Calculated properties

When KAuH<sub>2</sub> (Immm, orthorhombic) is calculated with DFT (r2SCAN), the lowest optical phonon at the zone centre (negative if imaginary) is -57.69 cm⁻¹, the mean electronic relative permittivity is 4.686 and the long-wavelength refractive index (mean over directions) is 2.165.

When ZnIn2Se4 (P-42m) is calculated with r²SCAN+D4 (remark: without LO-TO splitting), the top optical phonon is 216 cm⁻¹.

When CdCN<sub>2</sub> (cadmium cyanamide) (R-3m, rhombohedral) (+1% biaxial strain in the (0001) plane) is calculated with MN12-SX, the calculated band gap is 3.2 eV.

We ran DFT (PBEsol) on Ta<sub>2</sub>TiC<sub>3</sub> (I4/mmm, tetragonal) and found that its bulk modulus is 319 GPa.

When HfNbAsP (P6<sub>3</sub>mc, hexagonal) (on the lattice of HfZrAsP) is calculated with DFT (r2SCAN), the mean distance to the nearest neighbour is 2.604 Å and the mean distance from the Nb site to its 6 nearest neighbours is 2.664 Å.

When TaNb<sub>2</sub> (P4/mmm, tetragonal) is calculated with DFT (PBEsol), the volume is 18 Å³ per atom.

When CuAl<sub>4</sub> (R-3m, rhombohedral) is calculated with DFT (PBEsol), the density of states within about 0.2 eV of the Fermi level is 0.383 states/eV per atom.

We ran DFT (PBEsol) on Mg2VO4 (C2/m) and found that its energy of formation is -2.5 eV per atom.

We ran DFT (PBEsol) on NiAs-type magnesium selenide (-1.5% biaxial strain in the (0001) plane) and found that its energy relative to the unstrained cell is 4.473 meV/atom and its mean in-plane stress, positive in tension is -2.353 GPa.

When Ta2W (P4/nmm) is calculated with DFT (PBEsol), the volume is 17 Å³ per atom.

We ran hybrid DFT (HSE06) on ordered FrTlI<sub>1.5</sub>Br<sub>0.5</sub> (Pm, monoclinic) and found that its volume is 51 Å³ per atom.

We ran DFT (PBEsol) on Ti<sub>6</sub>Sn<sub>2</sub>O (P-3m1, trigonal) and found that its density of states within about 0.2 eV of the Fermi level is 0.988 states/eV per atom.